Relaxed structures from a DFT study of Ag on Ge's site at the perfect screw dislocation in Ge (Fd-3m)

They can include metastable forms and reference structures, such as a clean host or a free molecule. Learned potentials proposed many of the starting structures, and made any amorphous part.

The defect in the dipole's cell (AgGe575, net moment 1 μB), relaxed in r2SCAN:
576
Lattice="21.2816 -19.7002 2.0054 20.7081 19.7002 -2.014 0 0 16.0607" pbc="T T T"
Ge 30.174 10.25 -0.993
Ge 27.839 9.48 -0.762
Ge 13.866 6.907 -0.665
Ge 13.87 9.367 -0.732
Ge 25.523 6.195 -0.556
Ge 16.189 10.205 -0.585
Ge 23.176 10.285 -0.561
Ge 25.487 13.59 -0.599
Ge 18.555 6.138 -0.491
Ge 20.87 6.982 -0.477
Ge 20.858 9.442 -0.52
Ge 16.184 12.666 -0.546
Ge 23.166 12.747 -0.507
Ge 18.499 13.508 -0.467
Ge 18.589 3.68 -0.346
Ge 18.471 15.967 -0.322
Ge 20.778 16.824 -0.303
Ge 14.19 -0.474 0.045
Ge 16.448 0.379 -0.038
Ge 40.792 0.398 0.025
Ge 20.714 19.279 -0.041
Ge 5.837 0.472 0.089
Ge 30.074 0.521 0.316
Ge 14.117 -2.939 0.37
Ge 27.98 -2.818 0.45
Ge 5.715 2.921 0.373
Ge 36.066 3.617 0.418
Ge 33.753 2.746 0.549
Ge 8.047 3.673 0.625
Ge 11.837 -3.876 0.668
Ge 8.046 6.152 0.724
Ge 30.438 -7.007 0.841
Ge 11.827 -6.296 0.75
Ge 31.354 6.962 0.894
Ge 10.358 9.425 0.991
Ge 31.36 9.426 0.962
Ge 9.473 -6.988 1.091
Ge 10.36 6.957 1.081
Ge 32.776 -6.272 1.164
Ge 29.002 6.266 1.228
Ge 12.693 10.202 1.232
Ge 32.631 -3.854 1.318
Ge 28.995 3.842 1.311
Ge 26.678 10.29 1.296
Ge 7.062 -2.776 1.444
Ge 12.753 2.8 1.398
Ge 15.051 6.109 1.391
Ge 17.363 9.402 1.441
Ge 24.351 9.471 1.429
Ge 26.674 12.758 1.356
Ge 15.011 13.487 1.448
Ge 15.071 3.646 1.544
Ge 22.044 6.167 1.539
Ge 17.372 6.943 1.489
Ge 24.36 7.011 1.463
Ge 19.679 10.244 1.487
Ge 19.668 12.703 1.535
Ge 21.981 13.547 1.525
Ge 4.747 -3.642 1.571
Ge 34.971 -2.973 1.647
Ge 26.711 2.918 1.59
Ge 10.753 -0.567 1.673
Ge 19.764 2.857 1.698
Ge 22.071 3.707 1.676
Ge 21.945 16.004 1.674
Ge 34.916 -0.518 1.949
Ge 26.642 0.457 1.913
Ge 17.542 -0.454 2.03
Ge 24.384 -0.399 1.984
Ge 2.289 0.441 1.996
Ge 12.97 0.371 1.959
Ge 19.844 0.402 1.977
Ge 37.254 0.351 2.024
Ge 6.972 -0.34 2.118
Ge 20.032 -16.845 2.288
Ge 22.34 -15.988 2.303
Ge 22.243 -3.698 2.288
Ge 17.597 -2.911 2.27
Ge 24.553 -2.846 2.324
Ge 22.319 -13.528 2.434
Ge 19.957 -7.002 2.43
Ge 22.272 -6.156 2.434
Ge 15.289 -3.756 2.379
Ge 29.324 -3.584 2.439
Ge 37.24 2.808 2.377
Ge 4.547 3.747 2.386
Ge 17.655 -12.769 2.482
Ge 24.635 -12.686 2.505
Ge 17.648 -10.306 2.529
Ge 24.634 -10.224 2.533
Ge 19.967 -9.462 2.479
Ge 15.302 -6.214 2.521
Ge 15.335 -13.613 2.58
Ge 26.955 -6.915 2.583
Ge 10.624 -2.893 2.614
Ge 12.986 -9.5 2.742
Ge 26.951 -9.374 2.664
Ge 12.989 -7.048 2.744
Ge 29.277 -6.057 2.746
Ge 32.55 3.629 2.689
Ge 9.2 3.009 2.758
Ge 32.55 6.102 2.822
Ge 9.102 0.599 3.046
Ge 30.148 0.554 2.991
Ge 30.177 10.262 3.027
Ge 33.975 -7.041 3.221
Ge 8.299 -6.131 3.17
Ge 30.204 2.982 3.235
Ge 11.549 6.118 3.159
Ge 8.314 -3.656 3.287
Ge 11.552 3.646 3.308
Ge 27.85 7.013 3.297
Ge 13.865 9.403 3.287
Ge 27.847 9.475 3.281
Ag 31.59 -2.866 3.363
Ge 13.873 6.935 3.356
Ge 16.19 10.217 3.431
Ge 25.482 13.578 3.403
Ge 18.548 6.13 3.521
Ge 25.527 6.198 3.467
Ge 20.864 6.976 3.534
Ge 20.854 9.436 3.492
Ge 23.172 10.278 3.452
Ge 16.181 12.677 3.468
Ge 23.164 12.738 3.504
Ge 36.265 -3.753 3.608
Ge 3.541 -2.836 3.639
Ge 16.265 2.818 3.61
Ge 25.548 3.741 3.594
Ge 18.496 13.518 3.551
Ge 38.579 -2.91 3.702
Ge 23.243 2.891 3.705
Ge 18.577 3.67 3.664
Ge 18.463 15.978 3.696
Ge 20.77 16.828 3.717
Ge 27.986 -0.347 3.852
Ge 38.526 -0.451 3.961
Ge 3.377 -0.391 3.992
Ge 21.013 -0.421 4.013
Ge 16.309 0.371 3.982
Ge 23.298 0.436 3.983
Ge 40.83 0.403 4.003
Ge 20.691 19.282 4.001
Ge 13.989 -0.489 4.094
Ge 33.886 0.339 4.094
Ge 5.636 0.462 4.069
Ge 23.524 -16.804 4.28
Ge 18.849 -16.038 4.33
Ge 18.77 -3.732 4.293
Ge 21.077 -2.877 4.265
Ge 18.792 -6.19 4.432
Ge 25.802 -3.638 4.378
Ge 14.112 -2.939 4.384
Ge 28.16 -2.792 4.425
Ge 5.714 2.927 4.389
Ge 36.059 3.638 4.449
Ge 18.829 -13.574 4.468
Ge 25.815 -13.493 4.514
Ge 21.147 -12.724 4.452
Ge 21.143 -10.261 4.489
Ge 23.463 -9.416 4.525
Ge 16.478 -7.03 4.515
Ge 23.461 -6.953 4.465
Ge 14.167 -12.79 4.636
Ge 16.481 -9.49 4.553
Ge 25.784 -6.103 4.552
Ge 11.779 -3.689 4.644
Ge 31.694 -0.62 4.558
Ge 33.74 2.786 4.613
Ge 28.136 -12.668 4.684
Ge 14.166 -10.334 4.699
Ge 28.142 -10.204 4.689
Ge 7.993 3.868 4.678
Ge 30.472 -6.912 4.829
Ge 11.781 -6.169 4.751
Ge 8.005 6.29 4.751
Ge 30.469 -9.392 4.931
Ge 31.361 6.946 4.897
Ge 31.358 9.414 4.971
Ge 10.364 9.457 4.995
Ge 9.467 -6.97 5.116
Ge 10.357 6.989 5.08
Ge 32.817 -6.155 5.17
Ge 32.959 -3.696 5.315
Ge 29.047 6.143 5.255
Ge 12.688 10.251 5.251
Ge 26.66 10.313 5.307
Ge 7.072 -2.816 5.424
Ge 12.763 2.761 5.444
Ge 29.054 3.662 5.365
Ge 15.051 6.092 5.401
Ge 24.344 9.471 5.445
Ge 26.657 12.769 5.373
Ge 17.371 6.937 5.504
Ge 24.351 7.01 5.478
Ge 17.363 9.4 5.453
Ge 19.682 10.242 5.5
Ge 19.673 12.704 5.546
Ge 15.017 13.496 5.472
Ge 21.989 13.55 5.538
Ge 4.753 -3.661 5.571
Ge 26.72 2.913 5.605
Ge 15.08 3.623 5.562
Ge 22.036 6.17 5.551
Ge 35.218 -2.904 5.68
Ge 9.07 0.554 5.687
Ge 19.756 2.858 5.707
Ge 22.063 3.711 5.685
Ge 21.957 16.011 5.684
Ge 26.851 0.463 5.885
Ge 17.538 -0.458 5.992
Ge 6.855 -0.386 5.982
Ge 24.529 -0.39 5.994
Ge 35.206 -0.442 5.972
Ge 19.821 0.402 5.96
Ge 37.458 0.402 6.038
Ge 12.851 0.325 6.123
Ge 2.285 0.438 6.063
Ge 20.046 -16.842 6.294
Ge 22.353 -15.992 6.311
Ge 22.271 -3.688 6.297
Ge 17.59 -2.913 6.274
Ge 24.594 -2.839 6.334
Ge 22.331 -13.531 6.445
Ge 19.965 -6.993 6.448
Ge 15.284 -3.761 6.396
Ge 37.29 2.841 6.381
Ge 4.542 3.743 6.399
Ge 17.658 -12.757 6.501
Ge 24.646 -12.686 6.519
Ge 17.653 -10.296 6.546
Ge 24.641 -10.226 6.547
Ge 19.972 -9.453 6.497
Ge 15.301 -6.219 6.527
Ge 22.284 -6.147 6.45
Ge 15.338 -13.598 6.608
Ge 26.964 -6.937 6.602
Ge 29.318 -3.638 6.617
Ge 9.2 2.88 6.623
Ge 12.98 -9.499 6.725
Ge 26.967 -9.404 6.676
Ge 12.979 -7.038 6.707
Ge 32.51 3.635 6.741
Ge 29.289 -6.108 6.787
Ge 10.623 -3.021 6.777
Ge 32.527 6.111 6.848
Ge 30.174 10.25 7.035
Ge 10.722 -0.611 7.059
Ge 31.745 -0.569 7.115
Ge 8.277 -6.127 7.194
Ge 31.666 -2.994 7.242
Ge 11.527 6.119 7.159
Ge 33.964 -6.974 7.253
Ge 8.272 -3.657 7.335
Ge 11.511 3.643 7.285
Ge 27.838 7.027 7.26
Ge 13.866 9.38 7.28
Ge 27.839 9.478 7.264
Ge 30.2 2.877 7.409
Ge 13.864 6.916 7.352
Ge 16.188 10.208 7.443
Ge 25.486 13.589 7.431
Ge 18.555 6.138 7.538
Ge 25.526 6.191 7.472
Ge 20.858 9.442 7.51
Ge 23.175 10.286 7.469
Ge 16.186 12.669 7.483
Ge 23.165 12.748 7.524
Ge 3.562 -2.841 7.645
Ge 16.283 2.823 7.634
Ge 25.543 3.732 7.608
Ge 20.87 6.982 7.552
Ge 18.501 13.511 7.565
Ge 36.333 -3.752 7.671
Ge 23.234 2.89 7.709
Ge 18.588 3.68 7.682
Ge 18.496 15.968 7.726
Ge 20.795 16.824 7.738
Ge 38.619 -2.9 7.756
Ge 23.287 0.431 7.944
Ge 3.517 -0.392 8.014
Ge 20.986 -0.422 7.998
Ge 27.863 -0.384 8.029
Ge 38.54 -0.447 8.031
Ge 33.892 0.344 7.952
Ge 16.448 0.377 7.988
Ge 20.72 19.28 7.992
Ge 14.189 -0.475 8.072
Ge 40.819 0.411 8.05
Ge 5.836 0.472 8.117
Ge 23.516 -16.804 8.306
Ge 18.883 -16.009 8.34
Ge 18.765 -3.726 8.3
Ge 21.075 -2.877 8.267
Ge 18.785 -6.186 8.444
Ge 25.769 -3.659 8.408
Ge 14.113 -2.94 8.397
Ge 30.06 0.573 8.41
Ge 5.714 2.92 8.402
Ge 18.849 -13.554 8.479
Ge 25.813 -13.498 8.539
Ge 21.161 -12.714 8.461
Ge 21.15 -10.256 8.501
Ge 23.467 -9.415 8.538
Ge 16.468 -7.029 8.531
Ge 23.459 -6.956 8.482
Ge 28.093 -2.816 8.532
Ge 36.083 3.638 8.451
Ge 16.475 -9.489 8.569
Ge 25.78 -6.12 8.568
Ge 33.771 2.775 8.591
Ge 14.151 -12.776 8.656
Ge 14.148 -10.307 8.712
Ge 28.13 -10.205 8.738
Ge 11.834 -3.876 8.695
Ge 8.046 3.672 8.654
Ge 28.125 -12.659 8.751
Ge 11.826 -6.297 8.779
Ge 8.046 6.151 8.752
Ge 30.468 -6.959 8.87
Ge 31.352 6.971 8.923
Ge 30.466 -9.427 8.96
Ge 10.359 9.421 9.019
Ge 31.36 9.432 8.992
Ge 9.472 -6.989 9.119
Ge 10.36 6.954 9.107
Ge 32.784 -6.16 9.241
Ge 28.987 3.866 9.348
Ge 28.997 6.284 9.26
Ge 12.697 10.187 9.251
Ge 26.678 10.288 9.324
Ge 32.787 -3.685 9.376
Ge 12.751 2.8 9.423
Ge 15.05 6.105 9.409
Ge 26.674 12.757 9.385
Ge 7.058 -2.777 9.475
Ge 17.37 6.941 9.517
Ge 24.36 7.01 9.49
Ge 17.361 9.402 9.469
Ge 24.351 9.47 9.458
Ge 19.678 10.243 9.517
Ge 15.011 13.481 9.481
Ge 4.743 -3.643 9.602
Ge 26.71 2.92 9.623
Ge 15.07 3.642 9.567
Ge 22.044 6.166 9.567
Ge 19.666 12.702 9.567
Ge 21.98 13.546 9.558
Ge 35.116 -2.932 9.655
Ge 10.751 -0.568 9.702
Ge 19.763 2.856 9.725
Ge 22.07 3.706 9.703
Ge 21.947 16.002 9.717
Ge 26.632 0.455 9.938
Ge 35.01 -0.483 9.968
Ge 24.374 -0.397 10.015
Ge 2.293 0.44 10.028
Ge 12.969 0.37 9.986
Ge 19.843 0.402 10.001
Ge 37.32 0.379 10.05
Ge 17.541 -0.453 10.057
Ge 6.968 -0.343 10.149
Ge 20.045 -16.834 10.316
Ge 22.35 -15.981 10.332
Ge 22.241 -3.698 10.311
Ge 17.594 -2.911 10.293
Ge 24.547 -2.844 10.345
Ge 15.287 -3.755 10.405
Ge 37.263 2.828 10.405
Ge 4.545 3.74 10.417
Ge 22.325 -13.523 10.463
Ge 17.663 -12.759 10.512
Ge 24.639 -12.683 10.535
Ge 19.97 -9.458 10.509
Ge 19.958 -6.999 10.459
Ge 15.301 -6.213 10.55
Ge 22.272 -6.155 10.462
Ge 15.343 -13.598 10.612
Ge 17.652 -10.299 10.559
Ge 24.637 -10.222 10.563
Ge 26.958 -6.918 10.626
Ge 10.624 -2.894 10.643
Ge 26.954 -9.377 10.699
Ge 29.313 -3.646 10.679
Ge 32.55 3.646 10.721
Ge 12.986 -9.497 10.771
Ge 12.989 -7.047 10.773
Ge 29.296 -6.121 10.815
Ge 9.198 3.004 10.788
Ge 32.546 6.114 10.852
Ge 30.079 0.612 11.017
Ge 9.099 0.595 11.076
Ge 30.176 10.265 11.057
Ge 33.984 -7.061 11.243
Ge 8.299 -6.132 11.199
Ge 11.547 6.11 11.187
Ge 8.314 -3.656 11.317
Ge 30.195 3.02 11.276
Ge 11.551 3.64 11.336
Ge 27.845 7.022 11.331
Ge 13.869 9.376 11.306
Ge 27.845 9.481 11.314
Ge 31.616 -2.886 11.386
Ge 13.875 6.916 11.378
Ge 25.483 13.576 11.434
Ge 18.546 6.129 11.55
Ge 25.523 6.201 11.497
Ge 20.854 9.434 11.521
Ge 16.187 10.21 11.462
Ge 23.173 10.275 11.481
Ge 16.177 12.671 11.502
Ge 23.164 12.736 11.534
Ge 16.262 2.82 11.638
Ge 25.541 3.744 11.622
Ge 20.863 6.974 11.563
Ge 18.491 13.514 11.585
Ge 36.283 -3.761 11.653
Ge 38.589 -2.913 11.748
Ge 3.542 -2.839 11.677
Ge 23.236 2.894 11.735
Ge 18.576 3.668 11.693
Ge 18.447 15.973 11.746
Ge 20.759 16.824 11.76
Ge 27.949 -0.339 11.902
Ge 38.542 -0.454 11.999
Ge 3.374 -0.395 12.027
Ge 21.002 -0.421 12.041
Ge 16.309 0.371 12.011
Ge 23.285 0.44 12.012
Ge 40.839 0.402 12.04
Ge 20.685 19.277 12.042
Ge 13.989 -0.489 12.122
Ge 33.961 0.369 12.086
Ge 5.633 0.456 12.103
Ge 23.523 -16.807 12.312
Ge 18.758 -3.732 12.317
Ge 21.06 -2.877 12.282
Ge 18.867 -16.025 12.36
Ge 25.734 -3.643 12.419
Ge 14.114 -2.938 12.412
Ge 31.742 -0.573 12.361
Ge 5.709 2.919 12.421
Ge 18.837 -13.565 12.498
Ge 25.808 -13.504 12.545
Ge 21.152 -12.72 12.482
Ge 21.142 -10.26 12.519
Ge 16.475 -7.029 12.545
Ge 23.451 -6.956 12.496
Ge 18.789 -6.19 12.46
Ge 28.048 -2.782 12.52
Ge 36.069 3.644 12.477
Ge 16.481 -9.489 12.583
Ge 23.46 -9.418 12.555
Ge 25.769 -6.11 12.586
Ge 33.75 2.8 12.63
Ge 14.167 -12.785 12.668
Ge 28.128 -12.689 12.715
Ge 14.165 -10.33 12.729
Ge 28.127 -10.232 12.723
Ge 11.78 -3.688 12.673
Ge 7.989 3.855 12.71
Ge 11.782 -6.168 12.781
Ge 7.997 6.274 12.783
Ge 30.459 -6.99 12.893
Ge 31.357 6.951 12.93
Ge 30.456 -9.45 12.974
Ge 10.359 9.418 13.036
Ge 31.357 9.418 13.002
Ge 9.467 -6.968 13.147
Ge 10.352 6.96 13.116
Ge 32.816 -6.308 13.229
Ge 32.82 -3.89 13.318
Ge 29.041 6.155 13.292
Ge 12.696 10.174 13.284
Ge 26.66 10.314 13.34
Ge 29.045 3.677 13.404
Ge 15.05 6.09 13.435
Ge 26.658 12.77 13.406
Ge 7.075 -2.818 13.456
Ge 12.763 2.76 13.475
Ge 17.37 6.934 13.535
Ge 24.349 7.011 13.509
Ge 17.363 9.396 13.484
Ge 24.344 9.471 13.476
Ge 19.682 10.24 13.53
Ge 15.001 13.477 13.506
Ge 4.757 -3.663 13.604
Ge 26.71 2.926 13.636
Ge 15.08 3.622 13.594
Ge 22.034 6.171 13.582
Ge 19.673 12.701 13.577
Ge 21.989 13.548 13.568
Ge 35.093 -2.949 13.658
Ge 9.07 0.55 13.719
Ge 19.754 2.858 13.738
Ge 22.06 3.713 13.717
Ge 21.958 16.009 13.717
Ge 26.821 0.48 13.926
Ge 17.535 -0.456 14.024
Ge 35.174 -0.485 13.998
Ge 6.856 -0.389 14.014
Ge 24.503 -0.386 14.025
Ge 19.818 0.402 13.993
Ge 2.28 0.432 14.099
Ge 37.433 0.37 14.065
Ge 12.853 0.324 14.154
Ge 20.047 -16.844 14.327
Ge 22.352 -15.996 14.343
Ge 22.224 -3.692 14.323
Ge 17.588 -2.911 14.304
Ge 15.284 -3.76 14.426
Ge 24.525 -2.837 14.356
Ge 37.274 2.816 14.41
Ge 4.536 3.734 14.431
Ge 22.327 -13.536 14.477
Ge 17.659 -12.757 14.531
Ge 24.641 -12.695 14.55
Ge 19.968 -9.456 14.527
Ge 19.957 -6.997 14.478
Ge 22.271 -6.151 14.478
Ge 15.341 -13.595 14.638
Ge 17.651 -10.297 14.577
Ge 24.63 -10.237 14.577
Ge 26.944 -6.958 14.631
Ge 15.301 -6.218 14.558
Ge 29.244 -3.663 14.642
Ge 26.954 -9.423 14.707
Ge 12.979 -7.036 14.738
Ge 9.201 2.876 14.657
Ge 12.98 -9.497 14.756
Ge 29.265 -6.138 14.822
Ge 10.627 -3.022 14.808
Ge 32.508 3.631 14.764
Ge 32.525 6.107 14.875
Ge 31.718 -0.653 15.005
Ge 10.724 -0.612 15.091
Ge 8.279 -6.128 15.226
Ge 31.599 -3.074 15.242
Ge 11.528 6.111 15.197
Ge 33.984 -7.083 15.277
Ge 11.512 3.637 15.321
Ge 27.837 7.029 15.298
Ge 8.277 -3.658 15.368
Ge 30.201 2.854 15.427
Ge 25.538 3.739 15.643
Ge 36.213 -3.768 15.687
Ge 3.564 -2.841 15.676
Ge 16.283 2.826 15.669
Ge 23.23 2.892 15.742
Ge 38.537 -2.917 15.786
Ge 3.518 -0.393 16.046
Ge 20.981 -0.421 16.032
Ge 27.842 -0.381 16.047
Ge 33.834 0.301 15.953
Ge 23.28 0.435 15.983
Ge 38.502 -0.464 16.071
Ge 23.51 -16.81 16.339
Ge 18.758 -3.726 16.336
Ge 21.065 -2.876 16.305
Ge 18.87 -16.025 16.37
Ge 25.69 -3.674 16.407
Ge 18.84 -13.567 16.51
Ge 21.153 -12.724 16.492
Ge 21.141 -10.266 16.532
Ge 23.442 -6.968 16.509
Ge 18.782 -6.187 16.477
Ge 25.804 -13.51 16.57
Ge 16.474 -9.491 16.6
Ge 23.457 -9.425 16.568
Ge 16.467 -7.031 16.563
Ge 25.758 -6.13 16.591
Ge 14.149 -12.779 16.686
Ge 14.147 -10.309 16.743
Ge 28.115 -12.677 16.782
Ge 28.114 -10.229 16.768
Ge 30.447 -9.463 16.989
